bare Ru(0001) surface, reaction HfI4 → HfI3* + I* at a full inhibitor layer of butanethiol (bound by BuSH → C4H9S* + ½ H2; 5.7 per nm²), less one molecule per cell,, 1.57 nm² cell, gas at 10 Pa / transition-state theory on rev-vdW-DF2//r2SCAN+rVV10 (remark: not checked against measurements; from a constrained structure, not a true saddle; the final products' energy is unknown; the top may be a constrained point on the way into the layer; with estimated vibrations) / log10(r_net / s⁻¹) per site at 150 °C, competing reactions neglected: -31.3 / log10(r_net / s⁻¹) per site at 250 °C, competing reactions neglected: -25.6 / log10(r_net / s⁻¹) per site at 350 °C, competing reactions neglected: -21.7
transformation of B(OH)₃ plus H₂O₂ into H₂O plus B(OH)₂(OOH) under aqueous conditions, undissociated molecules at 1 mol/L in pure water, no explicit solvent / PBE0-D3(BJ)/SMD//B3LYP-D4 (remark: checked against only a few measurements) / change in Gibbs energy on reaction at 25 °C: 17.2 kJ/mol
α-cristobalite SiO2(101) with 4.9 NH2 per nm², reaction N-H* + Sn(NMe2)4 → N-Sn(NMe2)3* + HNMe2 (first ligand exchange), 1.63 nm² cell / r2SCAN+rVV10 (remark: the surface is metastable, as it has a lower form) / ΔZPE‡ (transition state minus adsorbed state): -0.10 eV / ZPE(TS) − ZPE(separated reactants): -0.07 eV / zero-point energy correction to the adsorption energy before reaction: 0.03 eV / ΔZPE of reaction (separated reactants → separated products): 0.00 eV
interface model of monoclinic HfO₂(001) on a-SiO₂, O atom (bonded to 1 Si at 1.60 Å and 1 Hf at 1.96 Å with an angle of 131°; 5.5 Å from the defect's centre; 0.6 Å into the amorphous SiO2 from the interface) at interstitial H (charge -1; 0.8 Å into the amorphous SiO2 from the interface) in a stack / HSE06 ΔSCF (remark: atoms' shifts narrowly missed their lab check; one small model of the interface; includes this model's interface dipole) / O 1s core-level shift relative to the mean binding energy inside the defect-free monoclinic HfO₂: -0.34 eV
Ti in place of Hf at the 180° domain wall on (100) in polar orthorhombic (Pca21) Hf0.5Zr0.5O2, with the tetragonal pattern reversed and the polar layers in register, cations ordered in planes that alternate along c, charge 0, defect at (0, 0, 0) of the non-polar parent's cell, one defect per 51 Å² of wall, wall moving with oxygen crossing the cation plane / HSE06 on r2SCAN+rVV10 geometries (remark: not checked against measurements; the wall slides freely from some places) / overall energy barrier for the domain wall to pass the defect, easier direction: 0.255 eV / overall activation energy for the domain wall to cross the defect, harder direction: 0.288 eV
In on Sn's site in free-standing monolayer SnS (puckered) / rev-vdW-DF2 (remark: one charge is never the lowest in HSE06 (negative U); such values missed their lab check) / transition level ε(1+/0) measured from the VBM: 0.63 eV / donor ionization energy (1+/0): 0.88 eV / (+1/0) transition level referenced to vacuum: -4.16 eV / acceptor ionization energy (0/1-): 0.53 eV / transition level ε(0/1-) measured down from the CBM: 0.97 eV / (0/-1) transition level referenced to vacuum: -4.26 eV
bare Cu(111), reaction [C8H17S]* + HfCp(NMe2)3 → NMe2* + [C8H17S]Hf(C5H5)(NMe2)2 (HfCp(NMe2)3 = (cyclopentadienyl)tris(dimethylamido)hafnium) at a full inhibitor layer of 1-octanethiol (bound by OctSH → C8H17S* + ½ H2; 6.1 per nm²), less one molecule per cell,, 1.48 nm² cell, gas at 10 Pa / transition-state theory on rev-vdW-DF2//r2SCAN+rVV10 (remark: not checked against measurements; a lower path may exist; from a constrained structure, not a true saddle; the final products' energy is unknown; with estimated vibrations) / log10(r_net / s⁻¹) per site at 150 °C, competing reactions neglected: -77.1 / log10(r_net / s⁻¹) per site at 250 °C, competing reactions neglected: -62.9 / log10(r_net / s⁻¹) per site at 350 °C, competing reactions neglected: -53.2
wurtzite-phase GaN (0001) layer between two grounded Hf (0001) contacts, 8 cation planes thick, hcp Hf strained to fit the film, single domain / r2SCAN+rVV10 (remark: this method missed its lab check; an interface reacted; includes any change in the interface's bonding) / electron barrier change ΔΦ_n upon polarization switching (away from the electrode minus toward it): -1.27 eV / n-type Schottky barrier shift for P away from the electrode relative to P toward it, rescaled to a thick ferroelectric layer: -1.21 eV / screening length λ_eff: -0.040 Å